Computed values

1. Ta2NiO6 (No. 136), Rh_Ni, 1 of 4 replaced: HSE06 (remark: doubtful: the moment doesn't fit the electron count, so bands are partly filled on this k-mesh) computed widest gap near the Fermi level 2.232 eV, computed gap between filled and empty levels 0.000 eV, net spin moment of the cell 6 μB, largest spin moment on one atom 1.736 μB
2. Pt8Sb (No. 139), neutral V_Pt (next to 10 Pt and 2 Sb), Sb-rich case, periodic cell with 27 atoms: PET-OMat-S (machine-learned potential) defect formation energy 0.2 eV
3. Sn4CuAuPd2 (No. 164), (10-10) surface, 10.7 Å slab: HSEsol computed band gap 0.0 eV
4. FeScBa2O6 (No. 225), neutral O_i, 40-atom supercell: HSEsol (remark: not the ground state) computed widest gap near the Fermi level 1.606 eV, computed gap between filled and empty levels 1.606 eV, net spin moment of the cell 12 μB, largest spin moment on one atom 2.728 μB
5. HfSc7As4 (I-42m): PBEsol reflectance at 589 nm 40.66 %, refractive index at 589 nm 3.037, extinction coefficient at 589 nm 2.044, refractive index at 193 nm 1.602, extinction coefficient at 193 nm 2.332
6. beta-NaN3, (10-10) surface, 5.3 Å slab: HSE12s computed smallest direct gap 2.979 eV
7. Zn5Au (No. 11), (0 1 0) surface, 4.0 Å slab: AM05 (remark: doubtful: it includes the strain energy of another functional's geometry) surface energy 1.5 J/m²
8. MoNb2Si2 (No. 127), W_Mo, 1 of 6 replaced: PBEsol density of states within about 0.4 eV of the Fermi level 0.624 states/eV per atom